CoPtSi (F-43m, no. 216) | LAK | density of electronic states g(E) within roughly 0.4 eV on either side of the Fermi level: 0.454 states/eV per atom
Cd4SnS3Te2 (Cm, no. 8) | OFR2 | density of electronic states g(E) within roughly 0.4 eV on either side of the Fermi level: 0.177 states/eV per atom
CaCu3O4 (Pm-3n, no. 223), neutral vacant calcium site, calculated in a cell of 32 atoms | DFT-PBEsol | density of electronic states g(E) within roughly 0.4 eV on either side of the Fermi level: 0.418 states/eV per atom
Sc2Ir (Fd-3m, no. 227), cobalt substitutional on iridium, site fraction 1/8 | TM | density of electronic states g(E) within roughly 0.4 eV on either side of the Fermi level: 0.830 states/eV per atom
VSe (Pnma, no. 62) | vdW-DF-C09 | density of electronic states g(E) within roughly 0.4 eV on either side of the Fermi level: 0.846 states/eV per atom
La2Pd4Sn3Ge (C222) | DFT-HSE06 | density of electronic states g(E) within roughly 0.4 eV on either side of the Fermi level: 0.451 states/eV per atom
AlB2-type ZrB2, niobium substitutional on zirconium, site fraction 1/8 | DFT-r2SCAN | density of electronic states g(E) within roughly 0.4 eV on either side of the Fermi level: 0.144 states/eV per atom
LaNiCu2 (R3m, no. 160), neutral vacant copper site (10-fold site), calculated in a cell of 32 atoms | DFT-HSE06 | density of electronic states g(E) within roughly 0.4 eV on either side of the Fermi level: 0.441 states/eV per atom